DFT results

r2SCAN run on hafnium germanate (HfGeO4) (space group P4/nbm), (100) surface, d_slab = 12.7 Å finished: electron affinity χ = 3.57 eV
r2SCAN+D3(BJ)-ATM+SOC run on Pt4HfS4Se6 (space group Cm), two-dimensional crystal, 1-layer finished: electron affinity χ = 4.72 eV
LDA run on monoclinic GaTe (space group C2/m), sheet, 2 layers finished: electron affinity χ = 3.61 eV
HSE06@PBE run on plumbous chloride (PbCl2), film with its surfaces parallel to the (001) planes, around 9 angstroms thick, outermost chlorine swapped out for bromine finished: electron affinity χ = 3.17 eV
TASK run on cesium diiodobromide (CsI2Br) (space group Pnma), (001) surface, d_slab = 9.7 Å finished: electron affinity χ = 3.72 eV
r2SCAN run on magnesium hexafluorostannate (MgSnF6) (space group R-3), (11-20) surface, d_slab = 5.3 Å finished: electron affinity χ = 4.29 eV
r2SCAN+D3(BJ)-ATM run on SrVO3 (space group P21/m), (010) surface, 4.0 Å film finished: electron affinity χ = 1.91 eV
r2SCAN run on AlSc4YN6(100) surface (space group C2/m), d_slab = 9.5 Å finished: electron affinity χ = 2.48 eV